With r2SCAN+rVV10, we obtain for a surface Ir atom (bonded to 9 Ir, and to N of the adsorbate; 1.1 Å below the adsorbate-free surface's top heavy atom) beside reacted SiMe3(NMe2) (split into C4H12NSi (on Ir and O) and CH3 (on O)) on Ir(111)-(2×2) with 0.25 ML of O in fcc sites (surface coverage 0.98 nm⁻²) (remark: other products may be lower) a lower end of the Ir–Ir bond-length range of 2.70 Å, an Ir-Ir bond length (max) of 2.82 Å and a surface–adsorbate Ir–N bond length of 2.34 Å.